Simulation summary

We ran HSE06 hybrid DFT on P_{Si}-B_{C} in 4H-silicon carbide (4H polytype, charge +1, spin 1/2, on the quasi-cubic site of C and the quasi-cubic site of Si, about C1 symmetry, nucleus: Si with 3 C at 1.88 to 1.90 Å and 1 B at 1.95 Å, 1.95 Å from the atom with the most spin) (remark: the isotropic part lacks core polarization) and found that its smallest-magnitude principal value of the ²⁹Si hyperfine tensor is 18.9 MHz, its ²⁹Si principal hyperfine coupling constant (intermediate in magnitude) is 19.2 MHz and its silicon-29 hyperfine interaction along the principal axis of strongest coupling is 20.2 MHz.
We ran HSE06 hybrid DFT on In on Si's site next to interstitial Cr in diamond cubic Si [Fd-3m] (charge +1, spin 2, about Cs symmetry, nucleus: Si with 4 Si at 2.33 to 2.41 Å and 1 Cr at 2.56 Å, 2.56 Å from the atom with the most spin) (remark: the isotropic part lacks core polarization) and found that its smallest-magnitude principal value of the ²⁹Si hyperfine tensor is 7.38 MHz, its ²⁹Si principal hyperfine coupling constant (intermediate in magnitude) is 7.87 MHz and its silicon-29 hyperfine interaction along the principal axis of strongest coupling is 9.67 MHz.